Relaxed structures from a DFT study of the reaction B-N + H2S → B-SH + H-N of one molecule with one B-N bond in amorphous sp²-bonded BN

They can include metastable forms, forms that only their symmetry keeps from distorting, and reference structures, such as a clean host or a free molecule. Many lattices were held, and may come from another functional. Learned potentials proposed many of the starting structures, and made any amorphous part.

A cell of the film with the gas or its products, at a minimum along the reaction's path (66 B, 2 H, 66 N and 1 S atoms), relaxed in r2SCAN+rVV10:
135
Lattice="10.9926 0.2315 -0.1493 0.2331 10.9581 -0.2662 -0.1488 -0.2657 10.8609" pbc="T T T"
N 9.022 0.753 -0.102
N 10.736 7.43 0.001
B 9.382 7.888 0.046
B 8.145 1.847 0.201
N 8.137 7.124 0.196
B 8.956 10.487 0.347
B 0.169 5.794 0.481
B 5.247 8.557 0.697
N 3.82 8.717 0.696
B 3.153 0.795 0.777
B 3.058 3.252 0.763
N 7.825 4.61 0.812
N 3.933 2.067 0.861
B 8.047 6.025 1.14
N 7.948 2.176 1.566
N 3.29 4.365 1.644
B 6.8 10.482 1.636
N 8.252 10.688 1.641
N 0.891 5.57 1.734
B 3.178 9.521 1.716
N 3.548 10.914 1.676
B 5.085 2.029 1.759
N 6.139 9.131 1.756
N 5.68 0.673 1.946
B 7.944 3.565 1.867
B 2.358 5.47 1.893
B 8.171 1.096 2.512
B 4.502 4.309 2.492
N 8.414 6.273 2.531
N 2.887 6.658 2.491
B 4.443 0.429 2.72
N 2.247 9.071 2.671
N 5.179 3.038 2.82
B 4.237 6.736 2.935
B 1.946 7.706 2.857
N 4.995 5.521 3.038
B 9.132 5.109 3.062
B 0.343 6.058 3.084
B 6.113 8.514 3.063
S 1.317 0.918 3.219
N 8.476 3.851 3.16
H 2.301 1.779 3.533
N 10.458 5.289 3.525
N 4.809 7.947 3.492
B 7.64 6.838 3.603
N 0.813 7.281 3.674
N 8.555 1.417 3.883
N 7.321 8.284 3.887
B 2.151 9.919 3.886
N 4.51 1.057 4.038
B 9 2.817 4.004
H 0.458 1.495 4.08
B 5.14 2.38 4.179
B 5.561 5.547 4.394
N 3.565 9.971 4.508
N 6.896 5.894 4.599
B 4.12 8.58 4.614
N 0.969 9.579 4.75
B 4.611 10.921 4.682
B 10.442 4.673 4.833
B 0.557 8.212 4.814
N 10.012 3.248 4.963
B 8.896 0.692 5.137
B 7.708 8.195 5.288
N 5.424 2.953 5.516
N 4.595 5.333 5.516
N 8.66 7.077 5.533
N 10.29 0.869 5.642
B 7.784 5.899 5.704
B 0.63 10.646 5.712
N 5.654 10.772 5.706
B 10.665 2.272 5.81
B 10.03 6.922 5.83
N 4.06 7.85 5.845
N 10.983 8.005 5.944
B 6.965 10.258 5.902
N 10.477 5.524 5.972
N 8.022 0.04 6.094
B 4.562 4.02 6.077
B 3.9 6.408 6.168
N 7.108 8.878 6.397
B 5.855 2.338 6.811
N 0.777 2.43 6.825
N 8.122 5.017 6.774
B 9.555 4.86 6.89
N 1.379 -0.01 6.992
B 4.434 8.657 6.982
B 4.597 0.127 7.185
N 3.712 3.719 7.249
B 2.491 9.869 7.219
B 8.821 10.936 7.206
N 2.99 6.127 7.288
N 3.939 10.016 7.32
B 1.547 1.346 7.414
B 0.6 8.057 7.354
N 1.979 8.538 7.462
N 4.811 1.515 7.551
N 6.982 2.838 7.62
B 0.581 3.607 7.696
B 2.791 4.734 7.73
B 6.699 8.223 7.674
B 3.672 2.36 7.826
B 7.652 4.134 7.818
N 10.18 4.071 7.889
N 5.318 7.968 7.93
N 9.134 9.708 7.924
B 2.703 7.384 8.027
N 8.778 1.12 8.352
N 2.519 1.701 8.443
N 1.571 4.338 8.469
N 10.907 8.164 8.527
B 10.463 9.603 8.495
B 7.727 2.064 8.65
N 7.549 7.933 8.802
B 8.577 8.884 8.996
N 11.062 10.751 9.094
N 8.229 4.543 9.161
B 9.729 4.557 9.163
B 4.787 7.634 9.229
N 3.338 7.531 9.324
B 9.539 0.525 9.503
B 2.141 1.664 9.814
B 1.161 3.972 9.838
N 7.503 2.433 10.036
B 7.047 7.409 10.106
B 0.358 7.885 10.083
B 1.275 10.255 10.062
N 10.809 4.722 10.165
B 7.707 3.836 10.318
N 5.645 7.602 10.397
N 9.041 9.012 10.428
B 2.802 8.246 10.456
N 1.439 8.84 10.469
N 1.995 0.393 10.607
N 1.956 2.958 10.552

A cell of the film with the gas or its products, at a minimum along the reaction's path (66 B, 2 H, 66 N and 1 S atoms), relaxed in r2SCAN+rVV10:
135
Lattice="10.9926 0.2315 -0.1493 0.2331 10.9581 -0.2662 -0.1488 -0.2657 10.8609" pbc="T T T"
N 9.028 0.76 -0.07
N 10.71 7.398 -0.008
B 9.359 7.869 0.001
N 8.101 7.112 0.095
B 8.102 1.832 0.19
B 8.94 10.489 0.365
B 0.162 5.759 0.471
N 7.744 4.606 0.749
B 5.248 8.543 0.673
N 3.825 8.737 0.738
B 3.092 3.208 0.791
B 3.144 0.782 0.897
N 3.951 2.009 0.959
B 7.965 6.025 1.054
N 7.806 2.174 1.542
N 8.195 10.711 1.639
N 3.298 4.335 1.661
N 0.909 5.584 1.728
N 6.225 9.046 1.673
B 6.761 10.441 1.716
B 7.842 3.575 1.818
B 3.143 9.537 1.752
N 3.461 10.922 1.818
B 5.023 1.908 1.95
B 2.37 5.442 1.916
N 5.592 0.544 2.31
B 8.06 1.125 2.512
B 4.493 4.245 2.522
N 8.287 6.295 2.455
N 2.926 6.612 2.548
S 0.643 0.587 2.744
N 2.192 9.04 2.703
N 5.153 3.003 2.888
B 4.293 6.627 2.923
B 2.004 7.659 2.948
B 9.036 5.151 2.989
B 6.218 8.451 2.957
B 4.319 0.254 3.09
N 8.409 3.884 3.09
N 5.018 5.42 3.084
B 0.326 6.068 3.058
H 10.462 0.985 3.218
B 1.258 9.976 3.315
N 4.96 7.806 3.381
N 10.344 5.39 3.468
B 7.598 6.853 3.575
N 0.85 7.233 3.727
N 8.482 1.48 3.876
N 7.37 8.308 3.89
B 8.95 2.88 3.956
N 4.353 1.253 4.298
B 5.041 2.52 4.285
N 4.476 10.006 4.279
B 5.596 5.529 4.432
H 3.473 10.217 4.389
B 4.492 8.515 4.5
N 6.926 5.941 4.62
N 0.733 9.591 4.61
B 10.373 4.761 4.772
B 0.544 8.178 4.83
N 9.986 3.337 4.874
B 4.832 0.264 5.143
B 8.948 0.772 5.094
B 7.689 8.279 5.304
N 10.345 0.999 5.506
N 5.415 3.046 5.605
N 4.622 5.401 5.566
B 0.596 10.726 5.574
B 10.719 2.389 5.67
N 8.62 7.194 5.704
N 4.088 7.921 5.729
B 7.779 5.97 5.758
N 8.459 10.968 5.812
N 10.43 5.571 5.937
B 10.002 6.979 5.9
N 11.026 8.013 5.988
B 7.126 10.427 6.01
B 3.88 6.484 6.129
B 4.584 4.095 6.172
N 5.792 0.43 6.255
N 6.964 9.03 6.35
N 0.809 2.525 6.724
N 1.391 0.039 6.828
B 5.866 2.151 6.762
N 8.104 5.005 6.757
B 9.534 4.864 6.861
B 4.458 8.736 6.869
B 2.517 9.954 7.096
N 4 10.126 7.104
B 8.976 10.93 7.209
B 4.617 0.325 7.32
B 1.52 1.404 7.319
N 3.675 3.831 7.306
N 2.955 6.234 7.256
B 0.65 8.099 7.37
N 2.033 8.645 7.423
N 7.069 2.734 7.556
N 4.71 1.678 7.712
B 0.592 3.664 7.659
B 2.758 4.84 7.739
B 6.62 8.349 7.667
B 7.652 4.051 7.766
B 3.569 2.49 7.894
N 10.194 4.093 7.852
N 5.247 8.048 7.899
N 9.203 9.679 7.91
B 2.701 7.466 8.02
N 8.895 1.102 8.371
N 2.404 1.731 8.427
N 1.554 4.4 8.481
N 10.991 8.164 8.55
B 10.514 9.591 8.538
B 7.805 2.029 8.612
N 7.487 8.052 8.773
B 8.574 8.932 8.988
N 8.24 4.486 9.124
B 9.73 4.523 9.142
B 4.73 7.674 9.199
N 3.292 7.566 9.34
N 0.105 10.51 9.297
B 9.595 0.536 9.559
B 2.127 1.632 9.827
B 1.181 3.955 9.844
N 7.507 2.393 9.992
B 7.004 7.443 10.049
B 0.371 7.874 10.124
B 1.301 10.249 10.132
N 10.806 4.672 10.174
B 7.68 3.801 10.265
N 5.6 7.601 10.347
N 9.042 9.014 10.427
B 2.791 8.252 10.506
N 2.044 0.367 10.644
N 2.004 2.939 10.555
N 1.431 8.833 10.556

A cell of the film after the reaction (66 B, 2 H, 66 N and 1 S atoms), relaxed in r2SCAN+rVV10:
135
Lattice="10.9926 0.2315 -0.1493 0.2331 10.9581 -0.2662 -0.1488 -0.2657 10.8609" pbc="T T T"
N 9.138 0.781 -0.097
N 10.728 7.414 -0.013
B 9.388 7.901 0.021
B 8.238 1.868 0.176
N 8.127 7.162 0.155
B 9.033 10.521 0.346
B 0.13 5.77 0.451
B 3.033 3.275 0.734
B 5.25 8.643 0.713
N 3.822 8.815 0.738
B 3.171 0.844 0.826
N 3.937 2.111 0.807
N 7.809 4.633 0.758
B 7.994 6.053 1.092
N 8.011 2.214 1.531
N 3.269 4.388 1.614
B 6.843 10.548 1.589
N 8.295 10.733 1.619
H 0.999 0.592 1.736
B 5.087 2.071 1.709
N 0.879 5.575 1.706
N 6.167 9.209 1.749
B 3.155 9.627 1.737
N 5.72 0.736 1.842
B 7.94 3.6 1.825
B 2.344 5.499 1.859
N 3.353 0.047 2.04
N 2.899 6.694 2.441
B 8.201 1.147 2.496
B 4.444 4.292 2.499
N 8.28 6.314 2.5
N 2.134 9.137 2.614
B 4.566 0.462 2.729
N 5.13 3.036 2.804
S 0.42 0.667 2.942
B 4.245 6.696 2.905
B 1.968 7.734 2.851
B 9.036 5.174 3.037
B 0.324 6.073 3.037
B 6.139 8.558 3.028
N 8.404 3.908 3.142
N 4.939 5.469 3.095
B 1.22 10.026 3.322
N 4.872 7.886 3.416
N 10.362 5.393 3.481
B 7.547 6.876 3.591
N 0.845 7.269 3.658
H 3.732 10.101 3.838
N 8.486 1.485 3.886
N 7.311 8.329 3.917
B 8.961 2.879 3.975
N 4.834 1.021 4.065
B 5.2 2.418 4.178
B 5.537 5.523 4.437
N 6.856 5.958 4.622
N 0.766 9.577 4.62
N 4.368 9.904 4.605
B 4.442 8.457 4.657
B 10.393 4.744 4.781
B 0.554 8.17 4.802
N 10.009 3.317 4.882
B 4.909 0.091 5.098
B 8.958 0.743 5.075
B 7.668 8.265 5.321
N 10.362 0.956 5.486
N 5.343 2.913 5.554
N 4.592 5.301 5.571
B 0.617 10.688 5.595
B 10.724 2.347 5.666
B 7.742 5.948 5.738
N 8.603 7.16 5.671
N 8.456 10.94 5.792
N 10.41 5.547 5.949
B 9.988 6.953 5.88
N 4.132 7.791 5.857
N 11.027 7.976 5.952
B 7.129 10.391 6.041
B 4.533 3.981 6.128
B 3.901 6.378 6.209
N 5.765 0.354 6.317
N 6.983 8.996 6.399
B 5.822 2.046 6.743
N 0.788 2.465 6.747
N 8.066 4.958 6.711
B 9.496 4.819 6.835
N 1.401 -0.017 6.862
B 4.467 8.651 6.978
B 2.53 9.886 7.131
N 4.001 10.033 7.248
B 8.979 10.91 7.183
B 1.501 1.347 7.349
N 3.623 3.741 7.272
N 2.973 6.149 7.328
B 0.66 8.038 7.341
B 4.608 0.238 7.372
N 2.038 8.563 7.429
N 7.027 2.7 7.556
N 4.673 1.611 7.717
B 0.548 3.61 7.662
B 7.593 4.033 7.746
B 2.732 4.759 7.75
B 6.65 8.317 7.715
N 10.142 4.048 7.842
B 3.537 2.423 7.892
N 9.216 9.659 7.885
N 5.295 7.975 7.973
B 2.716 7.404 8.06
N 8.898 1.086 8.338
N 2.374 1.698 8.459
N 1.507 4.352 8.471
N 10.988 8.129 8.521
B 10.534 9.564 8.483
B 7.812 2.022 8.598
N 7.516 8.065 8.827
B 8.609 8.94 8.997
N 8.176 4.532 9.094
B 9.669 4.543 9.107
N 0.137 10.49 9.222
B 4.763 7.654 9.271
N 3.32 7.542 9.38
B 9.64 0.533 9.501
B 2.06 1.656 9.84
B 1.093 3.964 9.83
N 7.587 2.412 9.991
N 10.735 4.702 10.146
B 7.029 7.489 10.114
B 0.375 7.866 10.09
B 1.301 10.235 10.089
B 7.705 3.828 10.264
N 5.627 7.656 10.43
N 9.101 9.038 10.42
B 2.799 8.264 10.512
N 1.434 8.83 10.516
N 1.889 2.959 10.561
N 1.989 0.39 10.67

A cell of the film with the gas or its products, at a minimum along the reaction's path (66 B, 2 H, 66 N and 1 S atoms), relaxed in r2SCAN+rVV10:
135
Lattice="10.8452 0.2062 -0.0122 0.2051 10.6247 0.0853 -0.0116 0.0853 10.9186" pbc="T T T"
N 4.705 0.273 0.115
N 6.738 1.647 0.142
B 10.372 2.68 0.27
N 2.461 3.757 0.28
B 3.355 4.911 0.385
N 10.772 1.325 0.638
B 1.005 7.74 0.627
B 1.355 1.167 0.927
N 10.536 7.474 0.908
B 10.11 10.779 0.947
B 5.629 5.65 1.008
N 8.835 5.002 1.059
B 3.174 8.929 1.15
N 0.068 3.515 1.181
N 4.423 4.928 1.347
B 1.461 3.712 1.384
B 6.928 1.261 1.528
N 1.961 8.231 1.625
B 4.983 10.55 1.569
B 9.991 4.602 1.839
B 8.076 6.029 1.806
N 6.639 5.955 2.018
N 4.068 9.561 2.091
N 1.966 1.229 2.237
B 10.005 7.637 2.224
N 5.786 0.66 2.266
N 8.096 1.743 2.301
N 9.716 10.381 2.332
B 2.845 2.409 2.506
B 4.509 4.107 2.55
N 2.113 3.719 2.646
N 4.219 2.629 2.673
N 8.831 6.947 2.688
B 8.893 0.779 3.041
B 5.413 1.849 2.974
B 1.497 7.915 3.009
N 10.223 4.994 3.237
N 10.891 8.324 3.18
B 10.711 9.738 3.193
B 1.734 0.417 3.415
B 7.743 2.668 3.354
B 6.22 5.749 3.421
N 5.291 4.664 3.599
B 3.913 9.689 3.561
B 9.5 6.146 3.729
N 6.382 2.558 3.785
B 1.693 3.962 4.008
N 0.705 10.435 4.045
N 2.991 0.133 4.099
B 10.152 3.753 4.074
N 2.238 7.356 4.081
N 8.797 3.258 4.236
N 9.097 0.877 4.534
B 5.744 3.638 4.521
B 3.66 7.466 4.463
N 4.426 8.702 4.45
N 0.624 3.117 4.624
N 2.425 4.983 4.669
N 6.722 6.38 4.677
B 10.469 0.654 4.949
B 1.671 6.229 4.883
B 8.626 2.134 5.22
N 9.298 6.333 5.156
N 4.29 6.428 5.194
B 7.913 5.989 5.426
B 3.241 0.554 5.451
B 1.145 2.079 5.484
B 5.625 6.911 5.487
B 3.443 5.355 5.621
N 2.579 1.817 5.823
H 8.62 8.792 5.759
B 4.825 9.083 5.821
N 5.729 3.623 5.96
N 0.167 1.2 6.13
N 0.855 6.129 6.099
B 10.273 6.215 6.232
B 7.177 3.779 6.326
N 7.986 2.512 6.433
N 4.359 10.376 6.371
N 5.642 8.055 6.463
N 7.68 5.09 6.572
B 5.218 2.474 6.725
S 9.157 9.522 6.751
N 3.125 5.231 7.045
N 5.951 1.256 7.058
B 1.755 5.705 7.243
B 2.763 2.074 7.277
B 7.302 1.663 7.43
B 4.958 0.208 7.452
B 0.345 1.278 7.551
N 4.037 2.609 7.632
N 9.735 5.97 7.575
H 9.234 8.462 7.578
B 8.346 5.579 7.746
B 4.248 5.528 7.937
B 5.532 7.749 7.899
N 1.663 1.668 8.125
N 4.507 6.902 8.454
N 10.162 1.261 8.597
N 5.206 4.591 8.558
N 1.213 5.864 8.573
B 10.624 5.964 8.697
N 7.764 1.8 8.783
B 4.588 3.3 8.811
N 6.613 8.207 8.796
N 5.125 10.161 8.824
N 7.519 5.883 8.925
B 9.142 2.221 9.117
B 6.451 9.55 9.195
B 6.208 5.45 9.341
B 7.609 7.34 9.347
B 1.713 0.975 9.413
N 1.304 10.238 9.533
B 10.726 10.81 9.577
B 1.919 6.527 9.675
B 7.296 1.043 9.929
B 4.429 6.571 9.909
N 7.497 10.183 9.926
N 10.035 5.822 10.017
B 2.004 9.074 9.964
N 4.425 2.652 10.117
N 9.486 3.243 10.138
N 1.311 7.787 10.104
N 8.678 7.949 10.13
B 4.357 10.119 10.125
B 8.653 9.412 10.269
N 3.155 6.084 10.368
N 5.679 6.178 10.535
B 3.017 2.676 10.629
B 9.329 4.727 10.585
N 3.343 9.194 10.593
N 9.821 10.217 10.635
N 2.172 1.499 10.659
B 5.265 1.635 10.691
B 9.761 7.123 10.653

A cell of the film after the reaction (66 B, 2 H, 66 N and 1 S atoms), relaxed in r2SCAN+rVV10:
135
Lattice="10.8452 0.2062 -0.0122 0.2051 10.6247 0.0853 -0.0116 0.0853 10.9186" pbc="T T T"
N 6.811 1.606 0.1
B 10.396 2.657 0.275
N 2.556 3.772 0.28
B 3.477 4.921 0.349
N 10.799 1.292 0.624
B 1.051 7.719 0.609
B 1.385 1.19 0.919
N 10.603 7.436 0.937
B 5.755 5.788 0.998
B 10.149 10.729 0.957
N 8.861 4.987 1.1
B 3.231 8.914 1.066
N 0.116 3.507 1.173
N 4.602 4.952 1.259
B 1.508 3.755 1.363
B 5.017 10.561 1.392
B 6.953 1.262 1.481
N 2.028 8.231 1.584
B 8.154 6.07 1.836
B 10.029 4.578 1.856
N 6.71 6.077 2.038
N 4.088 9.626 1.971
N 5.752 0.699 2.139
N 1.977 1.329 2.227
N 8.094 1.711 2.312
B 10.084 7.641 2.255
N 9.746 10.366 2.343
B 2.873 2.507 2.472
B 4.667 4.129 2.472
N 4.256 2.69 2.603
N 2.142 3.817 2.637
N 8.919 6.954 2.736
B 5.401 1.845 2.925
B 8.901 0.747 3.041
B 1.557 7.918 2.979
N 10.968 8.357 3.178
B 10.768 9.762 3.193
N 10.24 4.963 3.264
B 1.768 0.483 3.38
B 7.729 2.613 3.376
B 6.309 5.769 3.444
B 3.936 9.729 3.455
N 5.431 4.643 3.554
N 6.36 2.479 3.813
B 9.543 6.123 3.774
N 3.044 0.183 4.022
B 1.708 3.984 4.011
N 2.266 7.304 4.035
N 0.753 10.484 4.028
B 10.159 3.713 4.079
N 8.798 3.214 4.242
N 4.412 8.7 4.323
B 3.696 7.429 4.36
N 9.109 0.827 4.537
B 5.763 3.603 4.531
N 0.643 3.092 4.607
N 6.781 6.365 4.737
N 2.415 4.965 4.758
B 10.488 0.67 4.931
B 1.679 6.233 4.91
N 4.35 6.416 5.095
B 8.62 2.084 5.22
N 9.328 6.287 5.209
B 3.258 0.579 5.389
B 1.145 2.064 5.486
B 7.952 5.931 5.495
B 5.654 6.917 5.494
B 3.478 5.408 5.634
B 4.778 9.073 5.702
N 2.571 1.791 5.825
N 5.707 3.64 5.974
N 0.152 1.193 6.139
N 0.867 6.195 6.145
H 7.368 9.836 6.063
B 10.29 6.214 6.293
N 4.372 10.371 6.272
N 7.908 2.409 6.392
B 7.166 3.707 6.365
N 5.573 8.104 6.416
N 7.719 5.013 6.641
B 5.124 2.559 6.803
N 3.178 5.43 7.058
N 5.78 1.348 7.22
S 8.084 10.146 7.162
B 2.72 2.095 7.287
B 1.78 5.787 7.274
B 7.327 1.411 7.362
B 5.175 10.761 7.426
B 0.326 1.228 7.57
N 3.903 2.79 7.635
N 9.75 5.957 7.641
B 8.38 5.482 7.833
H 7.54 7.803 7.805
B 5.422 8.087 7.919
B 4.247 5.732 7.998
N 1.647 1.617 8.134
N 4.46 7.114 8.504
N 5.288 9.722 8.548
N 10.155 1.189 8.623
N 5.12 4.697 8.636
N 1.247 5.832 8.617
N 6.895 8.016 8.569
B 6.883 9.528 8.748
N 7.752 1.814 8.767
B 4.521 3.384 8.824
B 10.652 5.952 8.758
B 9.119 2.179 9.128
N 7.555 5.679 9.065
B 1.743 0.949 9.428
B 6.203 5.383 9.363
N 1.347 10.209 9.576
B 10.74 10.746 9.615
B 1.99 6.514 9.686
B 7.392 7.101 9.709
B 7.378 0.991 9.888
B 4.473 6.794 9.926
B 2.068 9.031 9.928
N 7.569 10.115 9.892
B 4.546 9.911 9.959
N 4.478 2.633 10.09
N 10.055 5.79 10.068
N 1.364 7.765 10.096
N 9.492 3.204 10.159
N 3.265 6.117 10.376
N 8.525 7.808 10.442
B 8.633 9.296 10.402
N 5.861 6.44 10.503
N 3.469 9.075 10.485
B 5.357 1.589 10.569
B 3.081 2.663 10.633
B 9.326 4.689 10.599
N 2.223 1.495 10.664
N 9.861 10.101 10.684
N 4.835 0.249 10.792
B 9.723 7.042 10.778

A cell of the film with the gas or its products, at a minimum along the reaction's path (66 B, 2 H, 66 N and 1 S atoms), relaxed in r2SCAN+rVV10:
135
Lattice="10.9552 0.1116 -0.0539 0.1115 10.958 -0.0725 -0.0525 -0.0723 10.4392" pbc="T T T"
B 2.264 9.851 -0.062
N 8.039 5.522 0.01
B 9.692 10.332 0.027
B 3.866 1.87 0.114
B 8.617 6.95 0.091
B 4.72 6.663 0.168
B 5.728 0.094 0.331
N 9.988 0.802 0.281
N 3.255 6.856 0.335
N 10.052 7.148 0.412
N 6.695 3.426 0.519
B 6.752 4.953 0.479
B 0.422 0.581 0.606
N 5.589 5.769 0.988
B 10.818 8.189 1.06
H 9.532 4.598 1.152
N 10.135 9.506 1.198
N 7.747 1.225 1.27
N 2.665 9.967 1.317
B 9.205 1.218 1.396
N 3.246 1.577 1.405
S 10.798 4.2 1.355
B 7.399 2.663 1.528
B 2.398 6.848 1.477
N 1.252 7.9 1.549
B 2.371 0.475 1.667
N 5.934 10.81 1.732
N 0.971 0.831 1.897
B 7.248 0.06 1.99
B 1.842 9.15 2.159
B 5.286 5.636 2.44
B 9.616 9.709 2.541
B 3.182 2.421 2.58
N 2.856 6.113 2.61
N 9.695 1.4 2.745
H 10.552 4.269 2.672
B 3.187 4.711 2.746
N 8.179 10.071 2.666
N 7.952 3.116 2.8
N 2.296 3.582 2.807
B 0.17 1.365 2.928
N 4.591 4.45 2.927
B 5.33 10.169 2.869
B 7.45 8.976 3.26
N 5.852 6.623 3.363
N 6.04 9.056 3.427
B 8.642 2.051 3.56
B 5.219 7.901 3.619
N 1.78 9.496 3.59
N 4.118 10.618 3.626
N 4.109 2.2 3.678
B 7.275 6.571 3.653
N 8.126 7.759 3.661
N 10.282 9.039 3.707
B 1.28 3.424 3.813
B 4.974 3.36 3.774
B 7.356 4.01 3.783
B 2.857 6.969 3.797
B 9.569 7.812 3.941
N 3.802 8.102 3.893
B 3.254 9.467 3.871
N 7.902 5.323 4.023
N 0.702 2.096 4.059
B 4.483 0.956 4.225
N 6.242 3.309 4.448
B 0.598 5.958 4.449
N 10.192 6.552 4.37
B 0.661 9.096 4.392
N 0.74 4.507 4.623
N 1.8 6.783 4.672
N 8.111 1.716 4.908
B 6.646 2.003 4.913
B 8.981 5.81 4.891
N 5.609 0.999 5.211
B 0.118 1.837 5.319
N 10.282 0.798 5.705
N 0.895 8.726 5.836
B 8.855 0.969 5.942
B 1.718 7.532 5.919
B 0.411 4.154 5.965
N 0.355 2.796 6.337
N 8.809 6.015 6.274
B 5.211 1.027 6.6
B 10.138 6.335 6.843
B 10.857 0.308 6.932
B 10.852 8.855 6.881
N 0.049 5.048 7.034
N 4.325 2.048 7.188
N 2.122 6.844 7.155
N 8.315 0.567 7.295
N 4.503 6.419 7.305
B 4.45 3.523 7.397
N 5.757 4.195 7.445
B 7.975 5.648 7.379
B 3.204 5.803 7.368
N 10.609 7.516 7.432
N 10.375 10.058 7.417
B 5.693 5.649 7.495
N 5.881 0.175 7.601
B 0.682 2.377 7.648
N 3.219 4.328 7.737
N 0.781 0.972 7.803
N 4.626 9.04 7.833
B 7.049 1.016 7.918
N 6.887 6.452 7.887
B 6.983 3.587 8.034
B 0.975 6.923 8.015
B 9.125 10.511 8.027
N 8.162 4.37 8.127
B 4.708 7.636 8.16
B 3.624 1.431 8.295
B 0.109 4.502 8.333
B 5.652 10.032 8.316
N 3.025 0.075 8.376
B 3.422 9.611 8.409
N 6.884 2.26 8.643
N 0.97 3.391 8.673
B 2.418 3.467 8.676
B 1.624 0.345 8.775
B 6.629 7.09 9.168
N 10.184 5.198 9.286
N 2.577 8.822 9.332
N 3.155 2.37 9.357
B 8.802 4.853 9.363
N 1.129 6.661 9.418
N 8.782 9.939 9.357
N 5.227 7.237 9.474
B 7.548 9.234 9.749
N 6.271 9.989 9.707
B 2.332 7.443 9.808
B 6.208 2.306 9.927
B 10.819 6.299 9.967
N 7.629 7.802 9.995
N 1.344 10.852 9.973
N 5.167 1.323 10.28

A cell of the film with the gas or its products, at a minimum along the reaction's path (66 B, 2 H, 66 N and 1 S atoms), relaxed in r2SCAN+rVV10:
135
Lattice="10.9552 0.1116 -0.0539 0.1115 10.958 -0.0725 -0.0525 -0.0723 10.4392" pbc="T T T"
N 8.042 5.516 0.037
B 2.259 9.849 -0.047
B 9.685 10.332 0.029
B 3.864 1.873 0.133
B 8.617 6.946 0.114
B 4.721 6.665 0.18
B 5.723 0.088 0.342
N 9.977 0.809 0.283
N 3.254 6.854 0.345
N 10.053 7.147 0.434
N 6.68 3.426 0.526
B 6.748 4.954 0.495
B 0.41 0.574 0.61
H 0.327 3.456 0.691
N 5.59 5.777 1.006
B 10.82 8.193 1.073
H 9.597 4.459 1.213
N 10.133 9.512 1.204
N 7.732 1.227 1.275
N 2.66 9.979 1.331
B 9.188 1.218 1.398
N 3.247 1.583 1.426
B 7.38 2.664 1.537
B 2.405 6.856 1.493
S 10.869 4.364 1.641
N 1.255 7.907 1.564
B 2.365 0.487 1.68
N 5.928 10.807 1.743
N 0.961 0.85 1.893
B 7.24 0.061 2
B 1.842 9.16 2.175
B 5.286 5.652 2.46
B 9.614 9.715 2.549
B 3.19 2.432 2.602
N 2.877 6.129 2.627
N 9.684 1.421 2.737
N 8.178 10.079 2.678
N 7.935 3.125 2.803
N 2.314 3.598 2.812
B 3.201 4.722 2.762
B 0.157 1.387 2.925
B 5.328 10.179 2.889
N 4.606 4.461 2.95
B 7.45 8.99 3.283
N 5.852 6.642 3.38
N 6.041 9.074 3.457
B 8.637 2.068 3.563
B 5.22 7.918 3.643
N 1.779 9.51 3.603
N 4.117 10.632 3.644
N 4.116 2.212 3.698
B 7.275 6.585 3.669
N 8.124 7.774 3.683
N 10.282 9.049 3.717
B 4.981 3.372 3.798
B 1.226 3.454 3.767
B 7.354 4.022 3.795
B 2.861 6.982 3.814
N 3.802 8.118 3.914
B 3.253 9.482 3.889
N 7.902 5.334 4.029
B 9.566 7.824 3.958
N 0.691 2.112 4.052
B 4.487 0.967 4.245
N 10.187 6.565 4.384
B 0.661 9.105 4.404
N 6.249 3.32 4.475
B 0.593 5.968 4.459
N 0.742 4.523 4.633
N 1.797 6.796 4.68
N 8.117 1.727 4.913
B 6.651 2.013 4.931
B 8.982 5.812 4.901
N 5.615 1.008 5.229
B 0.138 1.85 5.322
N 10.291 0.817 5.716
N 0.895 8.734 5.847
B 8.863 0.983 5.947
B 1.717 7.539 5.929
B 0.442 4.162 5.973
N 0.405 2.8 6.344
N 8.813 6.004 6.288
B 5.213 1.029 6.617
B 10.859 0.316 6.941
B 10.142 6.331 6.854
B 10.851 8.859 6.889
N 0.06 5.048 7.048
N 4.324 2.046 7.209
N 2.123 6.848 7.165
N 8.318 0.574 7.298
N 4.505 6.418 7.317
B 4.449 3.522 7.414
B 7.979 5.642 7.396
B 3.204 5.806 7.378
N 10.609 7.518 7.438
N 10.373 10.064 7.422
N 5.756 4.194 7.464
B 5.694 5.648 7.51
N 5.883 0.172 7.614
B 0.699 2.38 7.658
N 3.216 4.329 7.75
N 0.78 0.975 7.82
N 4.624 9.041 7.846
B 7.051 1.016 7.926
N 6.89 6.449 7.901
B 0.974 6.923 8.024
B 9.123 10.514 8.029
B 6.982 3.585 8.052
N 8.162 4.367 8.149
B 4.708 7.636 8.172
B 3.624 1.432 8.318
B 0.108 4.505 8.348
B 5.652 10.03 8.328
N 3.022 0.076 8.399
B 3.423 9.611 8.427
N 6.883 2.256 8.656
N 0.967 3.392 8.702
B 2.419 3.473 8.693
B 1.618 0.339 8.789
B 6.63 7.087 9.182
N 10.18 5.204 9.297
N 2.579 8.821 9.35
N 3.154 2.376 9.377
B 8.802 4.853 9.386
N 1.125 6.664 9.43
N 8.779 9.936 9.359
N 5.228 7.237 9.486
N 6.27 9.984 9.72
B 2.33 7.442 9.82
B 7.547 9.229 9.759
B 6.2 2.302 9.936
B 10.815 6.301 9.98
N 7.631 7.797 10.012
N 1.328 10.837 9.98
N 5.159 1.316 10.288
